IrMgNbNi (F4̄3m)
functional: DFT-r2SCAN
electronic DOS at the Fermi energy: 0.083 per eV per atom

La2Ir2In (P4/mbm)
functional: DFT-r2SCAN
electronic DOS at the Fermi energy: 0.45 per eV per atom

Bi₆IrRh (P1̄)
functional: r2SCAN+rVV10
electronic DOS at the Fermi energy: 0.47 per eV per atom

ordered Ba₀.₅Sr₀.₅GaGe (P6₃/mmc)
functional: DFT-r2SCAN
electronic DOS at the Fermi energy: 0.39 per eV per atom

Cu₄KSb₂ (R3̄m)
functional: DFT-r2SCAN
electronic DOS at the Fermi energy: 0.24 per eV per atom

AgIn₂Sc₃ (P4/mmm)
functional: DFT-r2SCAN
electronic DOS at the Fermi energy: 0.57 per eV per atom

Ni2In-type EuH₂
functional: DFT-r2SCAN
electronic DOS at the Fermi energy: 0.065 per eV per atom

ZrRuIn5 (P4/mmm)
functional: DFT-r2SCAN
electronic DOS at the Fermi energy: 0.39 per eV per atom

Ag₃CaLa (Cmcm)
functional: DFT-r2SCAN
electronic DOS at the Fermi energy: 0.66 per eV per atom

CaSe₃Y₂ (Immm)
functional: DFT-r2SCAN
electronic DOS at the Fermi energy: 0.38 per eV per atom

Mg3Au (P63/mmc)
functional: DFT-r2SCAN
electronic DOS at the Fermi energy: 0.27 per eV per atom

InLa₂Zn₆ (P3̄m1)
functional: DFT-r2SCAN
electronic DOS at the Fermi energy: 0.54 per eV per atom